First-principles data

| crystal | space group | system | functional | remark | result |
|---|---|---|---|---|---|
| 4H-silicon carbide | - | W_C defect, 4H, C h-site, q = 0, off-site relaxed W, akin to an interstitial plus adjacent vacancy, n_def = 1 × 10^20 cm^-3 | r²SCAN + T-matrix and Boltzmann transport | this method missed its lab check | ⟨τph-def⁻¹⟩ at 2 THz (mass difference only) 4.3 ns⁻¹; ⟨τph-def⁻¹⟩ at 3 THz (mass difference only) 52 ns⁻¹; ⟨τph-def⁻¹⟩ at 4 THz (mass difference only) 700 ns⁻¹; ⟨τph-def⁻¹⟩ at 6 THz (mass difference only) 140 ns⁻¹; ⟨τph-def⁻¹⟩ at 8 THz (mass difference only) 64 ns⁻¹; ⟨τph-def⁻¹⟩ at 12 THz (mass difference only) 79 ns⁻¹ |
| polar orthorhombic (Pca21) ZrO2 with Si on 6.25% of the cation sites and uncompensated vacancies on 1.56% of the O sites | - | stress-free, one quasi-random Zr30Si2O63 cell | HSE06 on r²SCAN+rVV10 geometries | not checked against measurements | computed band gap (counting any defect levels) 2.09 eV |
| gaseous TMDSO | - | name: 1,1,3,3-tetramethyldisiloxane | binary-encounter-Bethe (BEB) theory on Hartree-Fock orbitals with an ωB97M-V threshold | - | total electron-impact ionization cross section at the peak 19.2 Å² |
| clean Ir(111) surface | - | Cl atom (in Cl2Ti; bonded to Ti, and to Ir of the surface) of the adsorbed product of the step TiCl3* → TiCl2* + Cl* (earlier: TiCl4 dissociates at its bond to Cl), adsorption density 0.98 nm⁻² | PBEsol ΔSCF on r²SCAN+rVV10 geometries | its lab check passed, but had no case like this; the product may have lower forms | Cl 2p3/2 core-level binding energy relative to EF (calibrated against one experimental peak) 198.61 eV |
| trigonal ditantalum nitride (Ta2N) | P-31m, No. 162 | F bound to the N vacancy, lowest-energy V_N site, F coordination: 4 Ta + 2 N, incl. E_f(V_N), μ_F from F2(g), μ_N from pure N | PBEsol on rescaled r²SCAN geometries | not checked against measurements | solution energy without ZPE correction 2.59 eV; dissolution energy with r2SCAN zero-point correction 2.65 eV |
| dissociation of adsorbed AlClF into adsorbed AlF and an adsorbed Cl atom on Al-terminated γ-TiAl(110) | - | - | r²SCAN+rVV10//rev-vdW-DF2 | the same calculation in rev-vdW-DF2 missed its lab check; the slab's lower magnetic state isn't used | energy barrier for the surface reaction from the adsorbed initial state 0.55 eV |
| substitutional Cu at the Si site 2.1 Å below the Ru/Si-terminated CsCl-type RuSi(110) surface | - | - | rev-vdW-DF2 | - | Cu height above the topmost atoms of the clean surface -2.15 Å; off-site relaxation distance of copper 0.05 Å; nearest Cu–Ru separation 2.51 Å; nearest Cu–Si separation 2.87 Å; net Bader charge of Cu 0.16 e; maximum displacement of the host atoms 0.10 Å |
| Al0.83Sc0.17N (wurtzite), In content 2.08% of cation sites | - | zero external stress, random alloy modelled by one Al39Sc8InN48 SQS | LDA | - | c-axis longitudinal speed of sound under open-circuit conditions 9.49 km s⁻¹ |
| gas-phase ligand exchange Ru(Me-amd)2(CO)2 + Al(CH3)3 → Ru(Me-amd)(CH3)(CO)2 + Al(Me-amd)(CH3)2 | - | Me-amd: N,N'-dimethylacetamidinate | r²SCAN-D4//ωB97X-D3(BJ) (ωB97X-V for some structures) | not checked against measurements | ΔHr(T = 298 K) -69.4 kJ mol⁻¹ |
| clean TiN(100) surface | - | recoil ejection of N from the surface, kick 25° from the outward normal at a random open azimuth to the N atom, which has 5 N-Ti bonds to the surface and is outermost, 0.71 nm² cell at 0 K | PBEsol on r²SCAN geometries | not checked against measurements | energy to remove a neutral N atom to infinity without relaxation 8.94 eV |
| the gas-phase reaction TeH(nPr) → TeH2 + propene | - | - | transition-state theory on r²SCAN-D4//PBE0-D3(BJ) | not checked against measurements | decadic logarithm of k∞ in s⁻¹ at a temperature of 200 °C -6.4; decadic logarithm of k∞ in s⁻¹ at a temperature of 300 °C -2.8; decadic logarithm of k∞ in s⁻¹ at a temperature of 400 °C -0.2 |
| (100) facet of HfF4 | - | reaction Hf* + F* + Zn(C2H5)2(g) → Hf(C2H5)* + ZnF(C2H5)(g) at a top Hf atom (originally bonded to 6 F), A = 1.52 nm² per surface cell | r²SCAN+rVV10 | not checked against measurements | ΔE of ligand uptake 0.86 eV |
| (0001) surface of fluorinated α-Al2O3, 15.3 F atoms/nm² | - | reaction Al(acac)3* → Al vacancy + Al(acac)3(g) at a top Al atom (originally bonded to 3 O and 3 F), A = 1.37 nm² per surface cell | rev-vdW-DF2//r²SCAN+rVV10 | not checked against measurements; a state may be metastable | energy cost of releasing the etch product from the surface into the gas phase 1.01 eV |
| clean W(110) surface | - | reaction HfCpCl3 → C5H4Cl3Hf* + H* (by C-H scission; HfCpCl3 = trichloro(cyclopentadienyl)hafnium) at a full inhibitor layer of acetic acid (bound by AcOH → C2H3O2* + ½ H2; 7.4 per nm²), less one molecule per cell,, 1.48 nm² periodic slab, gas held at 10 Pa | transition-state theory on rev-vdW-DF2//r²SCAN+rVV10 | not checked against measurements; from a constrained structure, not a true saddle; with estimated vibrations | common logarithm of the forward reaction rate coefficient (per second, from the adsorbed state) at 250 °C -24.8 |
| substitutional F at the O site in an amorphous HfO2 stack between TiN(001) electrodes | - | interface 1, a-HfO2 side, 8.5 Å from the electrode's surface plane, site bonded to 3 Hf, 8.6×10¹³ /cm² | LAK | one site in one model | charge state adopted at the electrode's Fermi energy 1 e; Bader electrons gained by the electrode from the defect 0.43; QTAIM atomic charge of F -0.83 e |
| gas-phase DI process e⁻ + LaI2(OH) → 2e⁻ + LaI2⁺ + OH | - | - | B2GP-PLYP-D3(BJ)//ωB97X-D3(BJ) | not checked against measurements | thermochemical onset at 0 K 11.23 eV |
| gas-phase reaction Bi(iBu)Cl2 → BiCl2 + iBu | - | - | a collision-limit estimate on ωB97M-V//PBE0-D3(BJ) | not checked against measurements | upper bound on log10(k∞/s⁻¹) at 200 °C -2.7; upper bound on log10(k∞/s⁻¹) at 300 °C 1.3; upper bound on log10(k∞/s⁻¹) at 400 °C 4.1 |
| amorphous phase of In-Ga-Zn-O with 1:4:1 cation stoichiometry | - | Ga atom (bonded to 4 O; 2.68 Å from the defect) at an O vacancy holding one H (charge +1; as H on metal; the missing O was bonded to 1 In and 2 Ga; nearest metals Zn at 2.0 Å, In at 2.3 Å, Ga at 2.7 Å, Ga at 3.1 Å and Ga at 3.4 Å) | r2SCAN | such values missed their lab check; a learned potential made the glass; includes a lasting rearrangement of the glass | ⁷¹Ga C_Q 18.9 MHz; quadrupole asymmetry parameter η 0.57 |
| gaseous Ti(NMe2)(OH) | - | name: (dimethylamido)(hydroxo)titanium | ωB97M-V//ωB97X-D3(BJ) | - | contribution of titanium 3d atomic orbitals to the molecular orbital that loses an electron on vertical ionization 49 %; contribution of titanium 4s atomic orbitals to the molecular orbital that loses an electron on vertical ionization 45 %; fraction of the vertically ionized orbital outside the occupied free-atom shells 4 %; rms radius of the hole orbital for vertical ionization 1.6 Å |
| gas-phase dissociation CH2=NH⁺ → H2CN + H⁺ | - | parent molecule: methanimine | ωB97M-V//ωB97X-D3(BJ) | not checked against measurements | D(0 K) 7.34 eV |
| amorphous InGaZnO4 | - | Zn atom (neighbours O at 1.97, 1.99, 2.01, 2.09 and 2.30 Å; nearest metal Ga at 2.95 Å; 2.18 Å from the defect) at interstitial H (charge +1; as a hydroxyl; nearest metals Zn at 2.2 Å, Zn at 2.4 Å, Zn at 2.7 Å, In at 2.7 Å and In at 2.9 Å) | r2SCAN | such values missed their lab check; a learned potential made the glass | ⁶⁷Zn NMR quadrupolar coupling parameter C_Q 20.3 MHz; quadrupole asymmetry parameter η 0.36 |
| SiF3-H + CH3CO3H reaction (Si–H oxidation, aqueous) | - | 3 extra explicit H2O, [etchant] = 1 M, multistep oxidation pathway | PBE0-D3(BJ)/SMD//B3LYP-D4 | this method missed its lab check | Gibbs free energy of the reactant complex relative to the separated reactants at 25 °C 32.0 kJ mol⁻¹; activation free energy ΔG‡ from the isolated reactants to TS1 at 25 °C (H transfer with formation of the Si-O bond) 30.3 kJ mol⁻¹; ΔGIM relative to the sum of the isolated reactants (adduct intermediate, T = 25 °C) 17.7 kJ mol⁻¹; G_rel of TS2 (H–O formation + Si–H scission + O–O scission + H transfer, 25 °C, zero at isolated reactants) 51.5 kJ mol⁻¹; ΔG of the product complex vs. separated reactants (25 °C) -432.7 kJ mol⁻¹ |
| clean Ru(0001) surface | - | reaction Hf(NMe2)4 → Hf(NMe2)3* + NMe2* (Hf(NMe2)4 = tetrakis(dimethylamido)hafnium) at a full inhibitor layer of diethyl sulfide (bound by Et2S → C2H5S* + C2H5*; 2.5 per nm²), slab cell with a surface area of 1.57 nm² | r²SCAN+rVV10 | an unconfirmed saddle; the inhibitors move aside, over an unknown barrier | TS bond length of the reacting Hf–N pair 3.08 Å; TS bond length of the reacting N–Ru pair 2.09 Å |
| trisilylamine adsorbed on Si(100)-(2×1), with one Cl on each dimer atom | - | non-dissociative adsorption, θ = 0.85 nm⁻² | ωB97M-V//r²SCAN+rVV10 | not checked against measurements | binding energy to the surface (negative if bound) -0.40 eV |
| amorphous Si3N4 with 4.3 NH2 and 4.3 NH per nm² | - | reaction [C2H3O2]* + Hf(NMe2)4 → NMe2* + [C2H3O2]Hf(NMe2)3 (Hf(NMe2)4 = tetrakis(dimethylamido)hafnium) at a full inhibitor layer of acetic acid (bound by AcOH + NH2* → C2H3O2* + NH3; 4.3 per nm²), less one molecule per cell,, 1.16 nm² cell, gas at 10 Pa | transition-state theory on rev-vdW-DF2//r²SCAN+rVV10 | not checked against measurements; from a constrained structure, not a true saddle; its edge-sharing tetrahedra may be unusually reactive; one patch of a glass that a learned potential made; the slab has a lower form; with estimated vibrations | common logarithm of the forward reaction rate coefficient (per second, from the adsorbed state) at 250 °C -1.4 |
| short-circuited SrRuO3/PbTiO3/SrRuO3 (001) capacitor with a tetragonal P4mm film and RuO2-terminated electrodes | - | 17-cation-layer film, PbO termination, biaxial epitaxial strain of -3%, SrRuO3 (cubic perovskite) strained to the film lattice, abrupt monodomain model | TASK on r²SCAN+rVV10 geometries | the same calculation in HSE06 missed its lab check; sensitive to spin; carriers spilled into the film in r2SCAN+rVV10, so barriers and fields reflect a pinned band edge, not the interface | n-type Schottky barrier with polarisation pointing away from the interface 2.08 eV; φBn at the interface where P points from the film into the electrode -0.26 eV; hole injection barrier at the electrode from which the polarization points away 0.49 eV; hole barrier Φh at the interface with positive bound polarization charge 2.83 eV |
| O-vacancy defect near the interface of an amorphous Al2O3 film on amorphous InGaZn4O7 | - | within a-Al2O3, 3.0 Å beyond interface 2, first shell of 3 Al | HSE06 | one site in one model | net spin moment, q = +1 1 Bohr magnetons; shortest distance between Al atoms on opposite sides of the vacancy, charge state +1 2.98 Å; maximum Hirshfeld spin moment on a single atom (Al), charge state +1 0.35 Bohr magnetons |
| gas-phase ligand exchange MoH2Cp2 + Al(C2H5)3 → MoH(C2H5)Cp2 + AlH(C2H5)2 | - | - | PBE0-D3(BJ)//ωB97X-D3(BJ) | not checked against measurements | ΔH‡(298 K) relative to separated reactants on the singlet surface 134.4 kJ mol⁻¹ |
| HfCp2Me2 adsorbed on amorphous SiO2 with 2.1 OSiMe3 and 2.1 OH per nm² | - | non-dissociative adsorption, θ = 0.69 nm⁻² | HSE06-D3//r²SCAN+rVV10 | not checked against measurements; one small patch, and a learned potential made the glass; the surface is metastable, as it has a lower form | binding energy to the surface (negative if bound) -0.90 eV |
| (10-14) facet of MgCl2 | - | reaction Mg(NMe3)* + NMe3(g) → Mg(NMe3)2* at a top Mg atom (originally bonded to 5 Cl), A = 1.56 nm² per surface cell | HSE06-D3(BJ)//r²SCAN+rVV10 | not checked against measurements; a state may be metastable | ΔE of ligand uptake -0.20 eV |
| N-adsorbed δ-Ni2Si(100) (Ni termination, axis order b < a < c) | - | lateral cell area: 1.05 nm² | rev-vdW-DF2 | the surface itself rearranges; at best metastable in rev-vdW-DF2; may be far too high, as forms that rebuild the surface were set aside | work function of the adsorbate-covered surface at 11.5 per nm² 6.25 eV; average QTAIM (Bader) charge per adsorbate at 11.5 nm⁻² -1.45 e |
| a vacancy of Se beside a vacancy of Se in the same plane in free-standing monolayer 1T-PtSe2 | - | - | HSE06 | - | stable charge state at midgap Fermi level 0.00 e; most positive stable charge state 1 e; lowest stable charge state -1 e |